DFT results

At the BEEF-vdW level, ZnSnBi2 [I-42d] shows an electronic density of states near the Fermi level (within about 0.2 eV) of 0.093 states/eV per atom. According to r²SCAN, La2MgO2 [I4/mmm] has an electronic density of states near the Fermi level (within about 0.2 eV) of 0.852 states/eV per atom, a Drude plasma energy ħω_p averaged over directions of 3.183 eV, an ωp (basal plane) of 3.509 eV, a ħω_p,c of 2.399 eV, a ρ × λ (directional average) of 18.29 10⁻¹⁶ Ω m² and a bulk resistivity × MFP, basal plane of 15.52 10⁻¹⁶ Ω m². According to rSCAN, MgTa2C [R3m] has an electronic density of states near the Fermi level (within about 0.2 eV) of 0.355 states/eV per atom and a mean Fermi speed of 3.264 10⁵ m/s. At the HISS+SOC level, Au3Cu5 [Cmmm] (+2.4% biaxial strain in the (001) plane) shows an electronic density of states near the Fermi level (within about 0.2 eV) of 0.187 states/eV per atom, an elastic strain energy of 5.450 meV/atom and an average in-plane normal stress (+ tensile, − compressive) of 2.634 GPa. According to rev-vdW-DF2, Y6LuScO2 [Fm-3m] has an electronic density of states near the Fermi level (within about 0.2 eV) of 1.212 states/eV per atom. At the vdW-DF2 level, TaVMoIr [F-43m] shows an electronic density of states near the Fermi level (within about 0.2 eV) of 1.171 states/eV per atom and a mean Fermi speed of 2.532 10⁵ m/s. According to WC, SrAgZn2In [Imm2] has an electronic density of states near the Fermi level (within about 0.2 eV) of 0.527 states/eV per atom. At the optB86b-vdW level, TiHg [Pmma] (at the lattice parameters of TiAu) shows an electronic density of states near the Fermi level (within about 0.2 eV) of 1.207 states/eV per atom and a mean Fermi speed of 2.178 10⁵ m/s. At the mBEEF level, Co3Cu [P4/mmm] shows an electronic density of states near the Fermi level (within about 0.2 eV) of 0.734 states/eV per atom, a mean Fermi speed of 3.635 10⁵ m/s, a spin polarisation in the vicinity of the Fermi level of -62.17 % and a largest single-site spin moment (m_max) of 1.841 Bohr magnetons. According to LDA, Ti3NbCu2 [P4/mmm] has an electronic density of states near the Fermi level (within about 0.2 eV) of 1.470 states/eV per atom. According to GGA-PBEsol, CsCl-type YAg has an electronic density of states near the Fermi level (within about 0.2 eV) of 0.653 states/eV per atom, a mean Fermi speed of 5.467 10⁵ m/s, a Drude plasma energy ħω_p averaged over directions of 4.946 eV and a ρ × λ (directional average) of 12.39 10⁻¹⁶ Ω m². At the LDA level, SrPd2In [R-3m] shows an electronic density of states near the Fermi level (within about 0.2 eV) of 0.479 states/eV per atom and a mean Fermi speed of 6.806 10⁵ m/s.